Q: What does LDA give for SnSi2GeSe8 (C2) (remark: doubtful)?
A: The effective mass of electrons is 0.81 m_0.